Computed values

Nb_Si in 4H-SiC [P63mc] (polytype 4H, cubic (k) Si site, charge state +1, N_def = 1E20 cm^-3, carrier scattering of phonons omitted) was studied in PBEsol (partly with r2SCAN force constants) + T-matrix and Boltzmann transport (remark: the same calculation in r2SCAN missed its lab check on dopants that give free carriers; from a small supercell, whose images affect the defect strongly), where its mean phonon-defect scattering rate from the mass change alone (2 THz) equals 0.54 ns⁻¹, its mean phonon-defect scattering rate from the mass change alone (3 THz) equals 3.8 ns⁻¹, its mean phonon-defect scattering rate from the mass change alone (4 THz) equals 21 ns⁻¹, its mean phonon-defect scattering rate from the mass change alone (6 THz) equals 290 ns⁻¹, its mean phonon-defect scattering rate from the mass change alone (8 THz) equals 77 ns⁻¹ and its mean phonon-defect scattering rate from the mass change alone (12 THz) equals 58 ns⁻¹.
C_O in B1 MgO (charge state -2, free-carrier scattering neglected, defect concentration 1 × 10²⁰ cm⁻³) was studied in HSE06 (partly with r2SCAN force constants) + T-matrix and Boltzmann transport (remark: the same calculation in r2SCAN missed its lab check on dopants that give free carriers), where its mean phonon-defect scattering rate from the mass change alone (2 THz) equals 0.0022 ns⁻¹, its mean phonon-defect scattering rate from the mass change alone (3 THz) equals 0.011 ns⁻¹, its mean phonon-defect scattering rate from the mass change alone (4 THz) equals 0.031 ns⁻¹, its mean phonon-defect scattering rate from the mass change alone (6 THz) equals 0.12 ns⁻¹, its mean phonon-defect scattering rate from the mass change alone (8 THz) equals 0.18 ns⁻¹ and its mean phonon-defect scattering rate from the mass change alone (12 THz) equals 8.1 ns⁻¹.
Al on In's site in zinc-blende InP [F-43m] (neutral, 1e20 defects/cm³) was studied in r2SCAN + T-matrix and Boltzmann transport (remark: this method missed its lab check), where its mean phonon-defect scattering rate from the mass change alone (0.5 THz) equals 0.029 ns⁻¹, its mean phonon-defect scattering rate from the mass change alone (1 THz) equals 0.52 ns⁻¹, its mean phonon-defect scattering rate from the mass change alone (1.5 THz) equals 3.4 ns⁻¹, its mean phonon-defect scattering rate from the mass change alone (2 THz) equals 16 ns⁻¹ and its mean phonon-defect scattering rate from the mass change alone (3 THz) equals 89 ns⁻¹.
Mn_Ga in ZB GaAs (charge state -1, 5 unpaired electrons, free-carrier scattering neglected, defect concentration 1 × 10²⁰ cm⁻³) was studied in HSE06 (partly with r2SCAN force constants) + T-matrix and Boltzmann transport (remark: the same calculation in r2SCAN missed its lab check on dopants that give free carriers; leaves out scattering by the defect's spin or reorientation), where its mean phonon-defect scattering rate from the mass change alone (0.5 THz) equals 0.00047 ns⁻¹, its mean phonon-defect scattering rate from the mass change alone (1 THz) equals 0.0089 ns⁻¹, its mean phonon-defect scattering rate from the mass change alone (1.5 THz) equals 0.065 ns⁻¹, its mean phonon-defect scattering rate from the mass change alone (2 THz) equals 0.48 ns⁻¹, its mean phonon-defect scattering rate from the mass change alone (3 THz) equals 2.4 ns⁻¹ and its mean phonon-defect scattering rate from the mass change alone (4 THz) equals 0.36 ns⁻¹.